First-principles data

When CoFeNi (No. 156) is calculated with PBEsol, the volume is 10.7 Å³/atom.
When AuSn₂ (No. 61) (ε_biax = -1.5% in the (001) plane) is calculated with SCAN, the density of states within about 0.4 eV of the Fermi level is 0.370 states/eV per atom.
We ran SevenNet-0 (machine-learned potential) on Co₃RuSi₄ (No. 146) (-4.5% [11̄00] uniaxial strain) and found that its energy relative to the unstrained cell is 15.28 meV/atom and its uniaxial stress, positive in tension is -9.887 GPa.
When AgLuOS (No. 119) is calculated with rev-vdW-DF2+U, the calculated band gap is 0.00 eV.